Calculated properties

Compound	Space group	Case	Method	Remark	Surface energy σ [J/m^2]
YTaN2	R-3m	(10-10) surface, 4.6 Å film	hybrid DFT (HSE06)	doubtful: it includes the strain energy of another functional's geometry	2.14
(010)-oriented ZrMoN2 surface	Pnma, no. 62	7.6 Å thick	vdW-DF3-opt2	doubtful: it includes the strain energy of another functional's geometry	2.60
(101)-oriented TaNb4Ge3 surface	I4/mcm, no. 140	9.1 Å thick	hybrid DFT (HSE06)	doubtful: it includes the strain energy of another functional's geometry	2.01
(100)-oriented RaPo3 surface	P4/mbm, no. 127	4.1 Å thick	hybrid DFT (HSE06)	-	0.29